Calculated properties

AMSET without the carriers' screening of phonons (r2SCAN's bands fitted to HSE06's, with spin-orbit coupling) predicts that Li₄Ca₃P₄ [Immm] has a fraction of electron scattering due to polar phonons in the pure crystal at 600 K of 94 %, a best-to-worst-axis S²σ ratio at 600 K from AMSET, at the electron concentration that maximizes the best-axis S²σ of 148.1, an n-type PF_max at 600 K (AMSET, best axis) of 21.0 μW/(cm K²), a σ (AMSET, ne = 10¹⁹ cm⁻³, T = 600 K) of 20 S/cm and an electron drift mobility μ computed using AMSET at a carrier density of 10¹⁹ cm⁻³ and 600 K of 12 cm2/V·s. AMSET without the carriers' screening of phonons (r2SCAN's bands fitted to HSE06's, with spin-orbit coupling) predicts that Ag2SiS3 [P21/c] has a fraction of electron scattering due to polar phonons in the pure crystal at 600 K of 98 %, a best-to-worst-axis S²σ ratio at 600 K from AMSET, at the electron concentration that maximizes the best-axis S²σ of 1.2, an n-type PF_max at 600 K (AMSET, best axis) of 3.1 μW/(cm K²), a σ (AMSET, ne = 10¹⁹ cm⁻³, T = 600 K) of 42 S/cm and an electron drift mobility μ computed using AMSET at a carrier density of 10¹⁹ cm⁻³ and 600 K of 26 cm2/V·s. AMSET without the carriers' screening of phonons (r2SCAN's bands fitted to HSE06's, with spin-orbit coupling) predicts that ordered Hg₀.₂₅Cd₀.₇₅Se [P4̄3m] has a fraction of electron scattering due to polar phonons in the pure crystal at 600 K of 97 %, a best-to-worst-axis S²σ ratio at 600 K from AMSET, at the electron concentration that maximizes the best-axis S²σ of 1.0, an n-type PF_max at 600 K (AMSET, best axis) of 3.2 μW/(cm K²), a σ (AMSET, ne = 10¹⁹ cm⁻³, T = 600 K) of 230 S/cm and an electron drift mobility μ computed using AMSET at a carrier density of 10¹⁹ cm⁻³ and 600 K of 144 cm2/V·s. AMSET without the carriers' screening of phonons (r2SCAN's bands fitted to HSE06's, with spin-orbit coupling) gives ordered CdTe₀.₈S₀.₂ [R3m] a fraction of electron scattering due to polar phonons in the pure crystal at 600 K of 97 %, a best-to-worst-axis S²σ ratio at 600 K from AMSET, at the electron concentration that maximizes the best-axis S²σ of 1.1, an n-type PF_max at 600 K (AMSET, best axis) of 3.3 μW/(cm K²), a σ (AMSET, ne = 10¹⁹ cm⁻³, T = 600 K) of 153 S/cm and an electron drift mobility μ computed using AMSET at a carrier density of 10¹⁹ cm⁻³ and 600 K of 95 cm2/V·s. AMSET without the carriers' screening of phonons (r2SCAN's bands fitted to HSE06's, with spin-orbit coupling) gives BiCd₂O₂(AsO₄) [Cmc2₁] a fraction of electron scattering due to polar phonons in the pure crystal at 600 K of 97 %, a best-to-worst-axis S²σ ratio at 600 K from AMSET, at the electron concentration that maximizes the best-axis S²σ of 16.9, an n-type PF_max at 600 K (AMSET, best axis) of 8.4 μW/(cm K²), a σ (AMSET, ne = 10¹⁹ cm⁻³, T = 600 K) of 3 S/cm and an electron drift mobility μ computed using AMSET at a carrier density of 10¹⁹ cm⁻³ and 600 K of 2 cm2/V·s. AMSET without the carriers' screening of phonons (r2SCAN's bands fitted to HSE06's, with spin-orbit coupling) gives chalcopyrite LiInSe₂ a fraction of electron scattering due to polar phonons in the pure crystal at 600 K of 98 %, a best-to-worst-axis S²σ ratio at 600 K from AMSET, at the electron concentration that maximizes the best-axis S²σ of 1.2, an n-type PF_max at 600 K (AMSET, best axis) of 3.2 μW/(cm K²), a σ (AMSET, ne = 10¹⁹ cm⁻³, T = 600 K) of 57 S/cm and an electron drift mobility μ computed using AMSET at a carrier density of 10¹⁹ cm⁻³ and 600 K of 36 cm2/V·s. AMSET without the carriers' screening of phonons (r2SCAN's bands fitted to HSE06's, with spin-orbit coupling) gives CaAg2S2 [P-3m1] a fraction of electron scattering due to polar phonons in the pure crystal at 600 K of 99 %, a best-to-worst-axis S²σ ratio at 600 K from AMSET, at the electron concentration that maximizes the best-axis S²σ of 1.5, an n-type PF_max at 600 K (AMSET, best axis) of 3.8 μW/(cm K²), a σ (AMSET, ne = 10¹⁹ cm⁻³, T = 600 K) of 66 S/cm and an electron drift mobility μ computed using AMSET at a carrier density of 10¹⁹ cm⁻³ and 600 K of 41 cm2/V·s. AMSET without the carriers' screening of phonons (r2SCAN's bands fitted to HSE06's, with spin-orbit coupling) predicts that HgCd₂Se₃ [Cc] has a fraction of electron scattering due to polar phonons in the pure crystal at 600 K of 97 %, a best-to-worst-axis S²σ ratio at 600 K from AMSET, at the electron concentration that maximizes the best-axis S²σ of 1.0, an n-type PF_max at 600 K (AMSET, best axis) of 3.4 μW/(cm K²), a σ (AMSET, ne = 10¹⁹ cm⁻³, T = 600 K) of 276 S/cm and an electron drift mobility μ computed using AMSET at a carrier density of 10¹⁹ cm⁻³ and 600 K of 173 cm2/V·s. AMSET without the carriers' screening of phonons (r2SCAN's bands fitted to HSE06's, with spin-orbit coupling) predicts that zinc-blende ZnS has a fraction of electron scattering due to polar phonons in the pure crystal at 600 K of 96 %, a best-to-worst-axis S²σ ratio at 600 K from AMSET, at the electron concentration that maximizes the best-axis S²σ of 1.0, an n-type PF_max at 600 K (AMSET, best axis) of 3.8 μW/(cm K²), a σ (AMSET, ne = 10¹⁹ cm⁻³, T = 600 K) of 96 S/cm and an electron drift mobility μ computed using AMSET at a carrier density of 10¹⁹ cm⁻³ and 600 K of 60 cm2/V·s. AMSET without the carriers' screening of phonons (r2SCAN's bands fitted to HSE06's, with spin-orbit coupling) gives Re2SeS3 [P-1] a fraction of electron scattering due to polar phonons in the pure crystal at 600 K of 60 %, a best-to-worst-axis S²σ ratio at 600 K from AMSET, at the electron concentration that maximizes the best-axis S²σ of 7.5, an n-type PF_max at 600 K (AMSET, best axis) of 38.2 μW/(cm K²), a σ (AMSET, ne = 10¹⁹ cm⁻³, T = 600 K) of 114 S/cm and an electron drift mobility μ computed using AMSET at a carrier density of 10¹⁹ cm⁻³ and 600 K of 71 cm2/V·s. AMSET without the carriers' screening of phonons (r2SCAN's bands fitted to HSE06's, with spin-orbit coupling) predicts that BiPdSbO₆ [P312] has a fraction of electron scattering due to polar phonons in the pure crystal at 600 K of 99 %, a best-to-worst-axis S²σ ratio at 600 K from AMSET, at the electron concentration that maximizes the best-axis S²σ of 1.0, an n-type PF_max at 600 K (AMSET, best axis) of 2.6 μW/(cm K²), a σ (AMSET, ne = 10¹⁹ cm⁻³, T = 600 K) of 20 S/cm and an electron drift mobility μ computed using AMSET at a carrier density of 10¹⁹ cm⁻³ and 600 K of 13 cm2/V·s. AMSET without the carriers' screening of phonons (r2SCAN's bands fitted to HSE06's, with spin-orbit coupling) gives beta-GaS [P63/mmc] a fraction of electron scattering due to polar phonons in the pure crystal at 600 K of 89 %, a best-to-worst-axis S²σ ratio at 600 K from AMSET, at the electron concentration that maximizes the best-axis S²σ of 1.4, an n-type PF_max at 600 K (AMSET, best axis) of 26.2 μW/(cm K²), a σ (AMSET, ne = 10¹⁹ cm⁻³, T = 600 K) of 43 S/cm and an electron drift mobility μ computed using AMSET at a carrier density of 10¹⁹ cm⁻³ and 600 K of 27 cm2/V·s. AMSET without the carriers' screening of phonons (r2SCAN's bands fitted to HSE06's, with spin-orbit coupling) predicts that CaZn₂As₂ [P3̄m1] has a fraction of electron scattering due to polar phonons in the pure crystal at 600 K of 88 %, a best-to-worst-axis S²σ ratio at 600 K from AMSET, at the electron concentration that maximizes the best-axis S²σ of 7.1, an n-type PF_max at 600 K (AMSET, best axis) of 46.9 μW/(cm K²), a σ (AMSET, ne = 10¹⁹ cm⁻³, T = 600 K) of 113 S/cm and an electron drift mobility μ computed using AMSET at a carrier density of 10¹⁹ cm⁻³ and 600 K of 71 cm2/V·s. AMSET without the carriers' screening of phonons (r2SCAN's bands fitted to HSE06's, with spin-orbit coupling) gives zinc-blende GaP [F-43m] a fraction of electron scattering due to polar phonons in the pure crystal at 600 K of 75 %, a best-to-worst-axis S²σ ratio at 600 K from AMSET, at the electron concentration that maximizes the best-axis S²σ of 1.0, an n-type PF_max at 600 K (AMSET, best axis) of 59.4 μW/(cm K²), a σ (AMSET, ne = 10¹⁹ cm⁻³, T = 600 K) of 114 S/cm and an electron drift mobility μ computed using AMSET at a carrier density of 10¹⁹ cm⁻³ and 600 K of 71 cm2/V·s. AMSET without the carriers' screening of phonons (r2SCAN's bands fitted to HSE06's, with spin-orbit coupling) gives Ba₂SnTe₃ [C2/c] a fraction of electron scattering due to polar phonons in the pure crystal at 600 K of 94 %, a best-to-worst-axis S²σ ratio at 600 K from AMSET, at the electron concentration that maximizes the best-axis S²σ of 7.9, an n-type PF_max at 600 K (AMSET, best axis) of 24.8 μW/(cm K²), a σ (AMSET, ne = 10¹⁹ cm⁻³, T = 600 K) of 21 S/cm and an electron drift mobility μ computed using AMSET at a carrier density of 10¹⁹ cm⁻³ and 600 K of 13 cm2/V·s. AMSET without the carriers' screening of phonons (r2SCAN's bands fitted to HSE06's, with spin-orbit coupling) predicts that Tl2ThTe3 [C2/m] has a fraction of electron scattering due to polar phonons in the pure crystal at 600 K of 98 %, a best-to-worst-axis S²σ ratio at 600 K from AMSET, at the electron concentration that maximizes the best-axis S²σ of 1.2, an n-type PF_max at 600 K (AMSET, best axis) of 5.9 μW/(cm K²), a σ (AMSET, ne = 10¹⁹ cm⁻³, T = 600 K) of 4 S/cm and an electron drift mobility μ computed using AMSET at a carrier density of 10¹⁹ cm⁻³ and 600 K of 2 cm2/V·s.